r2SCAN gives NbNiRhCu in I-4m2 a perceptual lightness L* of 80, a CIE a* of -2, a color parameter b* of 3 and a C*ab of 4.
r2SCAN predicts that MgTi2Ir3 in P4/mmm has a perceptual lightness L* of 77, a CIE a* of 2, a color parameter b* of -1 and a C*ab of 2.
r2SCAN predicts that Mg6PdIn5 in Cmmm, No. 65 has a perceptual lightness L* of 91, a CIE a* of -3, a color parameter b* of 0.00 and a C*ab of 3.
r2SCAN predicts that LaMg2Sn2 in P4/mmm, No. 123 has a perceptual lightness L* of 79, a CIE a* of -2, a color parameter b* of 5 and a C*ab of 5.
r2SCAN predicts that Ca4RhAu3 in R-3m, No. 166 has a perceptual lightness L* of 87, a CIE a* of -2, a color parameter b* of 8 and a C*ab of 8.
r2SCAN gives Ba2IrPdZn6 in Fm-3m, No. 225 a perceptual lightness L* of 67, a CIE a* of 5, a color parameter b* of -10 and a C*ab of 11.
r2SCAN predicts that MgRhPdAl in F-43m, No. 216 has a perceptual lightness L* of 76, a CIE a* of 4, a color parameter b* of 6 and a C*ab of 7.
r2SCAN gives Rh2Ge in Pnma, No. 62 a perceptual lightness L* of 80, a CIE a* of 2, a color parameter b* of 3 and a C*ab of 3.
r2SCAN predicts that Sr2IrSi in Amm2, No. 38 has a perceptual lightness L* of 75, a CIE a* of 5, a color parameter b* of -2 and a C*ab of 5.
r2SCAN predicts that La3CoIn in Pm-3m, No. 221 has a perceptual lightness L* of 77, a CIE a* of -2, a color parameter b* of 2 and a C*ab of 3.
r2SCAN predicts that BaRh2B2N in I4/mmm, No. 139 has a perceptual lightness L* of 72, a CIE a* of -2, a color parameter b* of -5 and a C*ab of 6.
r2SCAN gives ordered PdIn0.2Al0.8 in P4/mmm, No. 123 a perceptual lightness L* of 70, a CIE a* of 22, a color parameter b* of 6 and a C*ab of 23.